Computed values

| Compound | Symmetry | lab value | Theory | Remark | Result |
|---|---|---|---|---|---|
| aluminum tantalate (AlTaO4) | C2/c, No. 15 | - | HSE06 hybrid DFT | doubtful | computed smallest direct gap 5.394 eV |
| CaAgCuSi2 | I-4m2, No. 119 | - | r²SCAN-L | - | density of states within about 0.2 eV of the Fermi level 0.286 states/eV per atom |
| BeCd2ZnTe4 | R3m, No. 160 | - | r2SCAN meta-GGA | - | density 5.540 g/cm³; mean distance to the nearest neighbour 2.645 Å; lattice constant a 4.388 Å; lattice constant c 43.67 Å; mean distance from the Te site to its first shell of neighbours 2.689 Å |
| C | Fd-3m | smallest direct gap 7.3 eV (diamond, 298 K) | GW (G₀W₀@HSE06) | - | computed smallest direct gap 7.822 eV |